SevenNet-l3i5 (machine-learned potential) gives monoclinic MgSiS$_{3}$ (space group C2/c) a formation energy per atom of -0.90 eV/atom.

RPA@r2SCAN gives tetragonal AgPd$_{2}$Zn (space group P4/mmm) (initial space group Cmmm) a formation energy per atom of -0.36 eV/atom.

SCAN predicts that cubic LiScNiSi (space group F$\bar{4}$3m) has a formation energy per atom of -0.67 eV/atom.

GGA-PBEsol gives trigonal Co$_{2}$NiSi$_{2}$ (space group P3m1) a formation energy per atom of -0.16 eV/atom.

PBEsol+SOC predicts that CdGa2PbAs4 (space group I-42m) (remark: doubtful: it includes the strain energy of another functional's geometry) has a formation energy per atom of -0.09 eV/atom.

GGA-PBEsol gives trigonal Ba$_{2}$NiCu$_{3}$Si$_{2}$ (space group P3m1) a formation energy per atom of -0.33 eV/atom.

AM05 gives triclinic CuS$_{2}$O$_{7}$ (space group P$\bar{1}$) (remark: doubtful: it includes the strain energy of another functional's geometry) a formation energy per atom of -0.97 eV/atom.

PET-OMat-S (machine-learned potential) gives trigonal Cd$_{2}$Mg$_{4}$Se$_{3}$Te$_{3}$ (space group P3m1) a formation energy per atom of -0.87 eV/atom.

DFT-LDA predicts that orthorhombic CrAu$_{2}$ (space group Pnma) (remark: not the ground state; doubtful: it includes the strain energy of another functional's geometry) has a formation energy per atom of 0.33 eV/atom.

MACE-MPA-0 (machine-learned potential) predicts that tetragonal Mn$_{3}$FeAl$_{4}$ (space group P4/mmm) has a formation energy per atom of -0.31 eV/atom.

DFT-LDA predicts that tetragonal ScMnPd$_{6}$ (space group P4/mmm) has a formation energy per atom of -0.49 eV/atom.

HSE predicts that cubic BaSrLaFeO$_{6}$ (space group F$\bar{4}$3m) (remark: not the ground state; doubtful: it includes the strain energy of another functional's geometry) has a formation energy per atom of -2.39 eV/atom.

r2SCAN+rVV10 predicts that tetragonal Ni$_{4}$CoAl$_{5}$ (space group P4/mmm) has a formation energy per atom of -0.64 eV/atom.

r2SCAN+rVV10 predicts that tetragonal Ni$_{2}$CoAl$_{4}$ (space group P4/mmm) has a formation energy per atom of -0.55 eV/atom.

r²SCAN gives hexagonal MgInB$_{4}$ (space group P6/mmm) a formation energy per atom of 0.19 eV/atom.

TPSS predicts that monoclinic La$_{2}$Mo$_{2}$C$_{3}$ (space group C2/m) (remark: doubtful: it includes the strain energy of another functional's geometry) has a formation energy per atom of -0.26 eV/atom.

r²SCAN predicts that trigonal PbSn$_{2}$Se$_{2}$Te (space group P3m1) has a formation energy per atom of -0.44 eV/atom.

OFR2 predicts that tetragonal Ti$_{3}$MoCo$_{2}$Cu$_{2}$ (space group P4mm) (remark: doubtful: it includes the strain energy of another functional's geometry) has a formation energy per atom of -0.12 eV/atom.

r²SCAN predicts that tetragonal Ag$_{4}$Cu$_{3}$Al (space group I4/mmm) has a formation energy per atom of 0.05 eV/atom.

GGA-PBEsol gives tetragonal ZrRu$_{5}$Si$_{4}$ (space group P4/mmm) a formation energy per atom of -0.66 eV/atom.

r²SCAN predicts that tetragonal CsLiOsO$_{4}$ (space group I$\bar{4}$) has a formation energy per atom of -1.47 eV/atom.

PET-OMat-S (machine-learned potential) gives Sc2MnPt9 (space group I4/mmm) (I4/mmm order with 67% unlike pairs) (remark: not the ground state) a formation energy per atom of -0.80 eV/atom.

SCAN gives tetragonal PtPdSn$_{4}$ (space group P4/mmm) (remark: doubtful: it includes the strain energy of another functional's geometry) a formation energy per atom of -0.44 eV/atom.

r²SCAN predicts that Na3NpO4 (space group Fmmm) has a formation energy per atom of -2.52 eV/atom.